YRhGeO5(201) surface (Pbam) | DFT-r2SCAN | surface energy σ: 1.5 J m-2
Rh15IrAs8 (P-42m) | DFT-r2SCAN | compression modulus: 214 GPa